Calculated properties

PBE gives Mn6Co2CN [P4/mmm] a DOS within ~0.2 eV of E_F of 0.931 states/eV per atom, a spin polarization near E_F of -36.75 % and a highest spin moment of any atom of 2.577 μ_B. PBE gives ZrSiC2 [R3m] (uniaxial [0001] strain of +0.8%) an average electron effective mass of 0.49 m_0. PBEsol gives Si2CGe [I-42d] ((100)-plane biaxial strain: +1.5%, cell clamped out of plane) a nearest-neighbor distance averaged over all atoms of 2.068 Å, a shortest Ge–neighbor distance in the first coordination shell of 2.384 Å and a maximum distance from Ge to its first-shell neighbors of 2.387 Å. MACE-MPA-0 (machine-learned potential) predicts that ordered Hf0.5Ti0.5O2 [Pc] (uniaxial [010] strain of +3.6%) has a V/N of 11 Å³ per atom. PBEsol predicts that ilmenite-type CdTiO3 ((0001) in-plane biaxial strain of +2%) has a total energy per atom referenced to zero strain of 9.281 meV per atom and an average in-plane normal stress (+ tensile, − compressive) of 6.452 GPa. PBE+rVV10L gives TiNb3Co8 [P-4m2] a total magnetic moment per atom of 0.2 μB per atom. r2SCAN predicts that HfCo3 [R-3m] has a V/N of 13 Å³ per atom. PBEsol gives TiNbV2N4 [P3m1] ((0001) in-plane biaxial strain of -3%) a strain perpendicular to the (0001) plane of 1.269 %.